DFT results

Task: estimate the r²SCAN result for Sb occupying an interfacial Si site in the coincidence-matched Si-terminated CoSi2(111)/N-terminated WC-type TaN(0001) heterostructure (one impurity atom per 0.86 nm², near-coincidence match of 7:12 surface cells, in-plane rotation 10.9°, misfit accommodated by straining TaN -2.2% and -2.2%) (remark: not checked against measurements; an idealized interface, with no sites tried inside the TaN; a lower structure may exist; the clean interface may be only metastable; the conductor would break within itself first; the fracture surfaces are metastable).
Answer: surface segregation energy from a substitutional site in bulk CoSi2 to the TaN fracture surface (negative if favorable) -1.28 eV

Q: What does r²SCAN give for Al substituting for Co at the coincidence interface of Si-terminated CoSi2(111) with Ru(0001) (one solute atom per 0.86 nm², matched at 7:13 surface cells, rotated by 5.2°, Ru strained by 2% and 2%) (remark: not checked against measurements; an idealized interface, with no sites tried inside the Ru; the conductor would break within itself first)?
A: The free-surface segregation energy (substitutional, bulk CoSi2 reference, solute on the CoSi2 fracture face, negative = binding) is -1.79 eV.